Within r2SCAN, the yttrium copper germanide Y2CuGe4 (space group #38) is found to have a mean atomic volume of 19.6 Å^3/atom. Within r2SCAN, Mg4Pd2Sn5 (space group P2/m) is found to have a mean atomic volume of 21.5 Å^3/atom.